Calculated properties

cesium germanium bromide (CsGeBr3) (P4mm), start: r²SCAN by G0W0@r2SCAN => minimum direct band gap Eg (G0W0 on r2SCAN) 1.52 eV, direct QP gap minus fundamental QP gap (G_0W_0 from r2SCAN) 0.00 eV
3R-TaS2 (R3m) by r2SCAN with spin-orbit coupling => Fermi-surface-averaged spin splitting in r²SCAN 188 meV
Ca4 Ge1 S5 (I4/mmm) by HSE06 hybrid DFT => calculated minimum direct band gap 1.57 eV, density 2.90 g/cm3, energy above the lowest-energy combination of other phases 63 meV atom⁻¹
low-temperature triclinic iridium ditelluride by r2SCAN+rVV10 => charge-current spin polarization Pj (majority spin positive) 0.0 %, root-mean-square band velocity at EF 5.83 10⁵ m/s, minimum plasma energy ħω_p over all directions 1.71 eV, ρλ product 28.7 10⁻¹⁶ Ω m², ρλ figure of merit along the optimum axis 16.3 10⁻¹⁶ Ω m², ρλ along the worst axis 90.9 10⁻¹⁶ Ω m²